Simulation summary

HSE06+D3 run on ordered Sb2Se1.5S1.5 (space group Pmc21) finished: net spin moment = 0.00 Bohr magnetons per atom
r2SCAN run on Rh7Ho4Ge6 (space group Im-3m) (remark: 4f moments left out) finished: net spin moment = 0.00 Bohr magnetons per atom